Calculated properties

Cr4SnS8 (space group F-43m); HSE06 (remark: doubtful: it includes the strain energy of another functional's geometry); formation energy per atom -0.89 eV per atom
Ta2Ru5Rh (space group Amm2); r2SCAN; formation energy per atom -0.27 eV per atom
TaV2Ir3Rh3Co3 (space group P-1); optB86b-vdW (remark: doubtful: it includes the strain energy of another functional's geometry); formation energy per atom -0.40 eV per atom
ordered Mg0.25Hg0.25Zn0.5Te0.5Se0.5 (space group C2); PBEsol; formation energy per atom -0.54 eV per atom
ScMnFeB2 (space group I-4m2); MACE-MPA-0 (machine-learned potential); formation energy per atom -0.51 eV per atom
ordered GaGeTe0.75S0.25 (space group Pm); rev-vdW-DF2; formation energy per atom -0.27 eV per atom
Ca2AgGa3Ge4 (space group P-4m2); LDA (remark: doubtful: it includes the strain energy of another functional's geometry); formation energy per atom -0.28 eV per atom
Cs2PaF7 (space group C2/c); HSE06; formation energy per atom -3.65 eV per atom
RuCuAl2 (space group Fm-3m); MACE-MPA-0 (machine-learned potential); formation energy per atom -0.47 eV per atom
CsICl6 (space group R-3m); LDA; formation energy per atom -0.89 eV per atom
NiSeS (space group R-3m), freestanding sheet, 1 layer; LDA (remark: doubtful: it includes the strain energy of another functional's geometry); formation energy per atom -0.32 eV per atom
Te2SeO7 (space group Pmn21); rVV10; formation energy per atom -0.91 eV per atom